Calculated properties

- Cl-terminated Si(110), neutral S atom on Si's site, 1.25 nm² simulation cell: r²SCAN+rVV10 (remark: includes the strain of a crowded layer; the dopant has lost some of that site's bonds) average length of the bonds to the host lattice formed by sulfur in the topmost atomic plane 2.31 Å, avg. S-host bond length (S in atomic layer 3) 2.33 Å